Computed values

| compound | symmetry | system | functional | remark | result |
|---|---|---|---|---|---|
| CsSnSb | P63mc | - | PBEsol | - | cell volume per atom 40.3 Å³/atom |
| ScPd2Sn | P63/mmc | (10-10) surface, 3.9-Å-thick slab | r2SCAN | - | mean nearest-neighbor separation 2.587 Å; vertical distance between the film's topmost and bottommost nuclei 2.759 Å; minimum interatomic distance 2.541 Å |
| ordered Mg0.8Cd0.2Te | R3m | (11-20) surface, 6.8-Å-thick slab | HLE16 | - | CBM depth below vacuum 3.83 eV |
| scheelite-type PrAsO4 | - | - | HSE06 | - | maximum local spin moment 1.893 Bohr magnetons |
| Sc2ZnAl2 | P4/mbm | (1 0 0) surface, 9.8-Å-thick slab | PBEsol | - | E_surf 1.59 J m-2 |
| ordered Cs1.5Rb1.5Bi | P3m1 | - | r2SCAN | - | cell volume per atom 55.1 Å³/atom |
| Zr2ZnAl | I4/mmm | (1 0 0) surface, 4.3-Å-thick slab | HSE06 | - | workfunction 3.54 eV |
| SrVNiAs2 | I-4m2 | neutral vacancy on the Ni sublattice, supercell size: 25 atoms, reference: pure elements | PBEsol | - | defect formation enthalpy ΔH_f 1.33 eV |
| V8N | P42/mnm | (1 0 0) surface, 17.2-Å-thick slab | SevenNet-l3i5 (machine-learned potential) | - | E_surf 2.51 J m-2 |
| CaSb | R3m | P-for-Sb substitution (site 2 of 2), site fraction 1/16 | HSE06 | - | computed E_gap (HOMO-LUMO) 0.102 eV |
| Y3RhAl3Sn2 | P-62m | (10-10) surface, 6.2-Å-thick slab | HSE06 | doubtful: it includes the strain energy of another functional's geometry | E_surf 1.15 J m-2 |
| HfWTi2O8 | C2/m | neutral interstitial Li atom, simulation box of 36 atoms | r2SCAN+D3(BJ) | - | DOS within ~0.4 eV of E_F 0.291 states/eV per atom; spin polarization near E_F 73.53 %; total magnetic moment per cell 6.999 Bohr magnetons; maximum local spin moment 0.830 Bohr magnetons |